Computed values

PBEsol gives Si: silicon with 2 Si added, in charge state +2, structure 96b5cd an energy from the start of -0.64 eV.
PBEsol gives In2O3: In2O3 with 3 O and 1 H added, in charge state −1, structure 094b22 an energy from the start of -0.23 eV.
r²SCAN gives MgO: MgO with 1 B and 1 N added, and 2 Mg and 1 O removed, in charge state −2, structure 0935db an energy from the start of -0.94 eV.
PBEsol gives HfO2: monoclinic HfO2 with 1 C and 4 H added, in charge state +2, structure 07bc7d an energy from the start of -0.64 eV.
PBEsol predicts that SiC: 4H-SiC with 2 N and 1 O added, and 1 C and 1 Si removed, in charge state −1, structure 5f28e2 has an energy from the start of -1.11 eV.
PBEsol predicts that MoSe2: monolayer MoSe2 with 1 F, 1 Mo and 1 O added, and 1 Se removed, structure 68348e has an energy from the start of -2.62 eV.
PBEsol predicts that Ge: germanium with 1 As added and 2 Ge removed, in charge state +1, structure 7505e7 has an energy from the start of -0.39 eV.
PBEsol predicts that MoS2: monolayer MoS2 with 1 C and 1 H added, and 3 S removed, structure 7f2543 has an energy from the start of -0.34 eV.